Simulation summary

## H2* -> 2 H* on Al-terminated Al3Ti(110)
harmonic transition-state theory on r2SCAN+rVV10//rev-vdW-DF2 results
remark: the same calculation in rev-vdW-DF2 missed its lab check on barriers; DFT didn't follow the whole path
lg(k_fwd/s⁻¹) at 200 °C: 5.3
lg(k_fwd/s⁻¹) at 300 °C: 6.2
lg(k_fwd/s⁻¹) at 400 °C: 6.7
300 °C reverse rate constant per site at unit coverages, log10(k/s⁻¹): 7.0
log10 of the fraction of gas-phase collisions with the surface that lead to reaction at 300 °C: -5.1

## reaction Ru(cymene)(tmm)* → Ru(cyclo[C(C(CH3)2)CHCHC(CH3)CHCH])(tmm)* + H* on Ru(0001), cymene: p-cymene, tmm: trimethylenemethane
harmonic transition-state theory on RPBE//rev-vdW-DF2 results
remark: the reactant is unbound in this method, so this means little
lg(k_fwd/s⁻¹) at 200 °C: 9.8
lg(k_fwd/s⁻¹) at 300 °C: 10.3
lg(k_fwd/s⁻¹) at 400 °C: 10.7